Computed values

Compound	Space group	System	Method	Remark	Result
NiV2O6(010) slab	#38	5.3 Å film	DFT-HSE06	-	mean nearest-neighbour distance 1.709 Å; film thickness (nucleus to nucleus) 5.707 Å; minimum distance between any two atoms 1.559 Å
CuBiSe2	#62	Te_{Se} center (4-fold site), 1 in 16	DFT-PBEsol	-	ΔE_sub 0.4 eV
Ba2IrBiN	#123	Sb_{Ir} center, 1 in 6	r2SCAN+SOC	-	density of states within about 0.4 eV of the Fermi energy 0.407 states/eV per atom
Cd3Zn3Te4Se2	Cm	-	PET-OMat-S (machine-learned potential)	-	volume 31 Å3/atom
Sc5Co4Ga(101) slab	#123	9.2 Å film	DFT-HSE06	-	net magnetization 0.2 μB/atom
ScHfGa6	#123	neutral Sc_{Ga} center (next to 8 Ga and 4 Hf), 32-atom cell	r2SCAN+SOC	-	density of states within about 0.4 eV of the Fermi energy 0.356 states/eV per atom
Pb2SnS3	Pmmn	-	HISS	-	calculated band-gap energy 1.4 eV
GaAl2B2P3N2	#44	-	TM	doubtful: it includes the strain energy of another functional's geometry	formation energy referenced to the Imm2 phases of GaAl2B2N5 and GaAl2B2P5 392.2 meV per atom
RhIn6	#123	neutral In_{Rh} center, 28-atom cell, Rh-rich	DFT-HSE06	doubtful: it includes the strain energy of another functional's geometry	ΔEf 2.3 eV
Na6LaLuAs4	#12	-	PBEsol+D3(BJ)	doubtful: it includes the strain energy of another functional's geometry	formation energy referenced to the P-3m1 phases of Na3LaAs2 and Na3LuAs2 11.22 meV per atom
Sr2AgGeSi2	#69	neutral Ge_{Si} center, 24-atom cell	DFT (LDA)	-	density of states within about 0.4 eV of the Fermi energy 0.241 states/eV per atom
Zr2AlSi2(100) slab	#71	7.7 Å film	BEEF-vdW	doubtful: it includes the strain energy of another functional's geometry	surface energy σ 1.9 J/m^2
C15 TaV2	Fd-3m	Pb substituting for Ta, 1 in 8	N12	-	density of states within about 0.4 eV of the Fermi energy 1.109 states/eV per atom
NbAu2	P6/mmm	Sb substituting for Nb, 11.1% Sb	DFT-r2SCAN	-	density of states within about 0.4 eV of the Fermi energy 0.461 states/eV per atom
Ag3SbSe3	#148	neutral V_{Sb} center, 28-atom cell	DFT-PBEsol	-	mean radial shift ⟨Δr⟩ of the defect's first neighbours (negative if inward) -0.053 Å; largest atomic shift in the host crystal 0.341 Å
WC-type RuB(11-20) slab	-	7.1 Å film	DFT-r2SCAN	-	mean nearest-neighbour distance 2.088 Å; film thickness (nucleus to nucleus) 5.625 Å; minimum distance between any two atoms 2.017 Å